* interstitial H in amorphous In-Si oxide (In:Si = 14:1), 152-atom sample no. 3: HSE06 (relaxed in HSE06) + transition-state theory with r2SCAN prefactors (remark: a learned potential made the glass; the activation energy is too high, to judge by measurements on In-Ga-Zn oxides) log10 of the defect's diffusivity in cm²/s (charge +1, at 100 °C) -18.2, log10 of the defect's diffusivity in cm²/s (charge +1, at 200 °C) -14.6, log10 of the defect's diffusivity in cm²/s (charge +1, at 300 °C) -12.3, log10 of the defect's diffusivity in cm²/s (charge +1, at 400 °C) -10.7
* interstitial H in amorphous InGaZnO4 of low density (5.53 g/cm³), mean over samples: HSE06 (relaxed in HSE06) + transition-state theory with r2SCAN prefactors (remark: a learned potential made the glass; the activation energy is too high, to judge by measurements) log10 of the defect's diffusivity in cm²/s (at 100 °C, Fermi level at the conduction band minimum, with trapping at charge -1) -18.7
* an O vacancy in amorphous In-Ga oxide (In:Ga = 3:1), mean over samples: HISS + transition-state theory with r2SCAN prefactors (remark: a learned potential made the glass; not checked against measurements) log10 of the defect's diffusivity in cm²/s (at 100 °C, Fermi level at the conduction band minimum, with trapping at charge 0) -22.2, log10 of the defect's diffusivity in cm²/s (at 200 °C, Fermi level at the conduction band minimum, with trapping at charge 0) -17.7, log10 of the defect's diffusivity in cm²/s (at 300 °C, Fermi level at the conduction band minimum, with trapping at charge 0) -14.8
* interstitial hydrogen in amorphous indium tin zinc oxide (In:Sn:Zn = 3:1:2), mean over samples: DD-PBE0 + transition-state theory with r2SCAN prefactors (remark: a learned potential made the glass; the activation energy is too high, to judge by measurements on In-Ga-Zn oxides) log10 of the defect's diffusivity in cm²/s (charge +1, at 100 °C) -16.7, log10 of the defect's diffusivity in cm²/s (charge +1, at 200 °C) -13.6, log10 of the defect's diffusivity in cm²/s (charge +1, at 300 °C) -11.6, log10 of the defect's diffusivity in cm²/s (charge +1, at 400 °C) -10.2